We ran r2SCANh on orthorhombic LaFeO₃ (remark: in its own antiferromagnetic order) and found that its magnetic moment is 0.0 μ_B/atom. In experiments on it, the saturation moment per atom is 0.0088 μB (orthorhombic perovskite, single crystal, in a saturating field, weak ferromagnetic moment of canted antiferromagnet, bulk).
We ran DFT-LDA on green phase BaGd₂CuO₅ (remark: in its own antiferromagnetic order) and found that its magnetic moment is 0.0 μ_B/atom.
When Bi1 Cu1 O1 Se1 (P4/nmm) is calculated with PBE+D3, the theoretical Eg is 0.4 eV. Experiment gives Bi1 Cu1 O1 Se1 (P4/nmm) a band gap of 0.8 eV (ZrSiCuAs type, indirect).
We ran revPBE on Pd1 Zr1 (Cmcm) and found that its a is 3.391 Å, its b lattice parameter is 10.471 Å and its c is 4.405 Å.